DFT results

According to HSE, a (001) slab of RuBiO$_4$ in No. 14 (11.0-Å-thick slab) has an electronic density of states near the Fermi level (within about 0.2 eV) of 0.156 states/eV per atom.

At the GGA-PBEsol level, a (110) slab of RhPdZnAl in No. 99 (8.5-Å-thick slab) shows an electronic density of states near the Fermi level (within about 0.2 eV) of 0.350 states/eV per atom.

According to BEEF-vdW, a (110) slab of Y$_5$PtTe$_4$ in No. 139 (8.9-Å-thick slab) has an electronic density of states near the Fermi level (within about 0.2 eV) of 0.739 states/eV per atom.

According to optB86b-vdW, NbWGe$_4$ in No. 12 has an electronic density of states near the Fermi level (within about 0.2 eV) of 0.296 states/eV per atom.

At the HISS level, TbAl$_2$Si$_2$ in No. 164 (remark: doubtful: the run may have ended in a false, metastable or unconverged electronic or spin state) shows an electronic density of states near the Fermi level (within about 0.2 eV) of 0.790 states/eV per atom, a spin polarization near E$_F$ of -80.36 % and a maximum spin magnetic moment on a single atom of 5.674 Bohr magnetons.

At the GGA-PBEsol level, a (10$\bar{1}$0) slab of Y$_3$PtZn$_3$Si$_2$ in No. 189 (5.9-Å-thick slab) (remark: doubtful) shows an electronic density of states near the Fermi level (within about 0.2 eV) of 0.539 states/eV per atom.

According to HSE12, a thin (101)-oriented layer of CoAu$_5$ (parent-cubic {331} orientation, thickness of about 11 Å, with replacement of the outermost gold by silver) has an electronic density of states near the Fermi level (within about 0.2 eV) of 0.250 states/eV per atom, a spin polarization near E$_F$ of -8.24 % and a maximum spin magnetic moment on a single atom of 2.496 Bohr magnetons.

According to N12, an isolated sheet of TaMoS$_2$Se$_2$ in No. 10 (3L) has an electronic density of states near the Fermi level (within about 0.2 eV) of 0.535 states/eV per atom.

According to HSE03, Ti$_5$MnRh$_4$ in No. 123 has an electronic density of states near the Fermi level (within about 0.2 eV) of 0.499 states/eV per atom.

At the rVV10 level, an isolated sheet of Hf$_2$TaSe$_6$ in No. 148 (4L) shows an electronic density of states near the Fermi level (within about 0.2 eV) of 0.435 states/eV per atom.

At the HSE level, a (10$\bar{1}$0) slab of In$_3$Se in No. 166 (3.4-Å-thick slab) (remark: doubtful) shows an electronic density of states near the Fermi level (within about 0.2 eV) of 0.300 states/eV per atom.

At the LDA level, a (010) slab of Ti$_5$In in No. 38 (4.4-Å-thick slab) shows an electronic density of states near the Fermi level (within about 0.2 eV) of 1.722 states/eV per atom.